Simulation summary

When Ag1 Cs2 F6 Hg1 (space group P4₂/mnm, No. 136) is calculated with r2SCAN meta-GGA, the largest atomic moment is 0.52 μB, the magnetisation is 0.00 T and the lead of parallel spins over the best other order is -1 meV per magnetic atom. When Ti3FeCo2 (space group P-3m1) is calculated with r2SCAN meta-GGA, the largest atomic moment is 1.46 μB, the magnetisation is 0.27 T, the size of the spin polarisation at Fermi level is 63 % and the lead of parallel spins over the best other order is 70 meV per magnetic atom. When magnesium superoxide (space group I4₁/a, No. 88) is calculated with r2SCAN meta-GGA (remark: the magnetic order is undecided), the largest atomic moment is 0.33 μB, the magnetisation is 0.00 T and the lead of parallel spins over the best other order is 0.0 meV per magnetic atom. We ran r2SCAN meta-GGA on Ga1 Mn6 Nb5 Sc1 (space group R3m, No. 160) and found that its largest atomic moment is 3.11 μB, its magnetisation is 0.01 T, its size of the spin polarisation at Fermi level is 16 % and its lead of parallel spins over the best other order is -77 meV per magnetic atom. When RbPtF3 (space group Pm-3m) is calculated with r2SCAN meta-GGA, the largest atomic moment is 1.06 μB, the magnetisation is 0.00 T and the lead of parallel spins over the best other order is -247.3 meV per magnetic atom. We ran r²SCAN+U on Fe1 Ge2 O7 Sc1 (space group C2, No. 5) and found that its largest atomic moment is 4.03 μB, its magnetisation is 0.00 T and its lead of parallel spins over the best other order is -8 meV per magnetic atom. We ran r2SCAN meta-GGA on Fe1 Pt1 Sb1 (space group F-43m, No. 216) and found that its largest atomic moment is 3.48 μB, its magnetisation is 0.00 T and its lead of parallel spins over the best other order is -197 meV per magnetic atom. We ran r2SCAN meta-GGA on Ir1 O4 Os1 (space group Cmmm, No. 65) and found that its largest atomic moment is 0.25 μB, its magnetisation is 0.00 T, its size of the spin polarisation at Fermi level is 0.0 % and its lead of parallel spins over the best other order is -10 meV per magnetic atom. We ran r2SCAN meta-GGA on Fe4 Li1 O8 Sc1 (space group R3m, No. 160) and found that its largest atomic moment is 3.84 μB, its magnetisation is 0.77 T and its lead of parallel spins over the best other order is -178 meV per magnetic atom. As measured, F3 Fe1 Rb1 (Pm-3m) has an ordered moment of 4.6 μB (for Fe). As measured, F3 Fe1 Rb1 (phase not stated) has a saturation moment per atom of 0.103 μB (1.46 K, weak spontaneous moment). We ran r2SCAN meta-GGA on F3 Fe1 Rb1 (space group Pm-3m, No. 221) and found that its largest atomic moment is 3.41 μB, its magnetisation is 0.00 T and its lead of parallel spins over the best other order is -70 meV per magnetic atom. We ran r2SCAN meta-GGA on Cl2 Cr1 Ga2 S2 (space group Cm, No. 8) and found that its largest atomic moment is 3.43 μB, its magnetisation is 0.00 T and its lead of parallel spins over the best other order is -33 meV per magnetic atom. We ran r²SCAN+U on Na2NiAlO4 (space group C2/m) and found that its largest atomic moment is 1.00 μB, its magnetisation is 0.00 T and its lead of parallel spins over the best other order is -3 meV per magnetic atom.